1. SnSi$_{5}$Ge$_{6}$ (space group P3m1), neutral point defect V$_{\mathrm{Ge}}$ (site 5 of 6), 48-atom cell: DFT-LDA (remark: doubtful: the moment doesn't fit the electron count, so bands are partly filled on this k-mesh) net spin moment of the cell 1.526 μB, largest spin moment on one atom 0.134 μB
2. magnesium germanium nitride (MgGeN$_{2}$) (space group P3m1), (11$\bar{2}$0) surface, 6.5 Å film: DFT (PBE) surface energy 1.1 J/m2
3. cinnabar-type mercury telluride: PBEsol+D3(BJ) calculated band gap 0.5 eV [measured: HgTe (phase not stated): band gap 0.0 eV (zero-gap material)]
4. cubic strontium titanate, neutral point defect H$_{\mathrm{i}}$, 40-atom cell: DFT (PBEsol) largest shift of a host atom 0.176 Å
5. LaNiBN (space group P4/nmm): DFT-LDA formation energy -1.1 eV/atom
6. MgSn$_{3}$O$_{4}$, 2D slab: HSE06@PBE (remark: doubtful) ionization potential 6.0 eV
7. TaNbS2Se2 (space group P3m1), Br substituting for Se (site 1 of 4), 25% Br: DFT-LDA (remark: doubtful) density of states within about 0.4 eV of the Fermi level 0.558 states/eV per atom
8. zirconium nitride chloride (ZrNCl), 2D slab: HSE06@PBE calculated widest gap near the Fermi level 3.185 eV, calculated gap between filled and empty levels 3.185 eV
9. (010)-oriented HfVO$_{4}$ surface (space group Cmmm), 13.3 Å film: revPBE (remark: doubtful) magnetic moment 0.2 μB/atom
10. (101)-oriented Mg$_{2}$Zn surface (space group I4/mmm), 9.3 Å film: DFT (PBE) mean distance to the nearest neighbour 2.856 Å, distance between the film's outermost nuclei 8.326 Å, shortest distance between two atoms 2.834 Å
11. CdZnTe2 (space group P3m1), (11-20) surface, 4.4 Å film: DFT-LDA surface energy 0.3 J/m2
12. 1T-hafnium disulfide, 2D slab, 5 layers: DFT-LDA calculated band gap 0.8 eV [measured: bulk HfS2 (P-3m1): band gap 1.9 eV]
13. molybdenum mononitride (MoN) (space group P6$_{3}$/mmc), neutral point defect B$_{\mathrm{i}}$, 32-atom cell: r2SCAN meta-GGA largest shift of a host atom 0.272 Å
14. zinc telluride (ZnTe), point defect As$_{\mathrm{Te}}$, 25% As: DFT (PBE) lattice constant a 6.034 Å, mean distance from the doped site to its 4 nearest neighbours 2.450 Å, change in volume per atom -6.146 %
15. TaVNb$_{4}$N$_{6}$ (space group P$\bar{6}$2m): PET-MAD-S 1.6 (machine-learned potential) elastic constant C44 199.7 GPa, highest zone-centre vibration of the computed cell 694.4 cm⁻¹, energy of mixing from TaNb2N3 and VNb2N3 in the P-62m structure -1.040 meV/atom, Poisson's ratio (Hill average) 0.197, longitudinal speed of sound in a polycrystal 7.766 km/s, transverse speed of sound in a polycrystal 4.773 km/s
16. D022 titanium trialuminide: DFT-LDA volume 15 Å³/atom